First-principles data

LDA run on HfO₂:(Gd,F) in the polar Pca2₁ phase, 12.5% cation-site Gd and 6.25% anion-site F, zero external stress, random alloy modelled by one Hf₂₈Gd₄O₆₀F₄ SQS (remark: not checked against measurements) finished: a lattice parameter = 5.216 angstrom, cell parameter b = 5.031 angstrom, unit-cell parameter c = 5.064 angstrom
r²SCAN run on polar orthorhombic (Pca21) ZrO₂ with Zn on 6.25% of the cation sites and Mo on 6.25% of the cation sites, zero external stress, random alloy modelled by one Zr₂₈Zn₂Mo₂O₆₄ SQS (remark: not checked against measurements) finished: a lattice parameter = 5.291 angstrom, cell parameter b = 5.050 angstrom, unit-cell parameter c = 5.086 angstrom
r²SCAN+rVV10 run on rock salt ZnS with Mg on 8.33% of the cation sites, stress-free, one quasi-random Zn44Mg4S48 cell (remark: not checked against measurements) finished: a lattice parameter = 5.067 angstrom
r²SCAN run on LaCu₂Si₂ in I4/mmm finished: unit-cell parameter a = 4.1509 angstrom, c-axis length = 9.8859 angstrom [observed: a = 4.152, c = 9.932 Å (ThCr2Si2 type, powder, 300 K, X-ray diffraction)]
r²SCAN run on cubic rocksalt (B1) ZnO doped with lanthanum on 4.17% of the cation sites, charge-balanced by vacancies on 2.08% of the cation sites, zero external stress, random alloy modelled by one Zn₄₅La₂O₄₈ SQS (remark: not checked against measurements) finished: a lattice parameter = 4.323 angstrom
LDA run on cubic rocksalt (B1) GaN with 8.33% chromium substitution on the cation sublattice, zero external stress, random alloy modelled by one Ga₄₄Cr₄N₄₈ SQS (remark: not checked against measurements; an electronic state is unsure) finished: a lattice parameter = 4.177 angstrom
LDA run on rock salt Zn0.67Mg0.33O with In on 8.33% of the cation sites and compensating vacancies on 4.17% of the cation sites, stress-free, one quasi-random Zn26Mg16In4O48 cell (remark: not checked against measurements) finished: a lattice parameter = 4.230 angstrom
r²SCAN+rVV10 run on perovskite-type BaZrO₃ co-doped on the Zr sublattice with 1 Sc and 1 Nb per 8 formula units, lowest-energy configuration found, zero stress, space group C2/m, pseudocubic axes with a ≤ b ≤ c (remark: not checked against measurements; its symmetry isn't settled) finished: unit cell parameter a = 4.173 angstrom, unit-cell edge length b = 4.173 angstrom, c-axis length = 4.179 angstrom, volume per f.u. = 72.77 Å^3, average cation–anion–cation bond angle between linked octahedra = 179.3 deg
LDA run on rock-salt phase of Al₀.₆₇Sc₀.₃₃N containing 2.08 at.% Zn (cation basis) and 2.08 at.% O (anion basis), zero external stress, random alloy modelled by one Al₃₁Sc₁₆ZnN₄₇O SQS (remark: not checked against measurements) finished: a lattice parameter = 4.181 angstrom
r²SCAN run on Fe-doped wurtzite GaN with Fe on 4.17% of cation sites, zero external stress, random alloy modelled by one Ga₄₆Fe₂N₄₈ SQS (remark: not checked against measurements) finished: a lattice parameter = 3.186 angstrom, unit-cell parameter c = 5.187 angstrom
r²SCAN+rVV10 run on perovskite-type BaZrO₃ co-doped on the Zr sublattice with 1 In and 1 Nb per 8 formula units, lowest-energy configuration found, zero stress, space group P1̄, pseudocubic axes with a ≤ b ≤ c (remark: not checked against measurements; its symmetry isn't settled) finished: unit cell parameter a = 4.179 angstrom, unit-cell edge length b = 4.180 angstrom, c-axis length = 4.190 angstrom, volume per f.u. = 73.19 Å^3, average cation–anion–cation bond angle between linked octahedra = 178.2 deg
PBEsol run on TiO₂/SiO₂ superlattice (anatase structure, (100) orientation), 2 and 1 cation planes in turn, stress-free, space group P1, the ideal anatase cell's axes (remark: not checked against measurements) finished: unit cell parameter a = 3.505 angstrom, unit-cell edge length b = 3.766 angstrom, c-axis length = 10.070 angstrom, volume per f.u. = 33.22 Å^3, largest departure of a unit-cell angle from 90° = 0.5 deg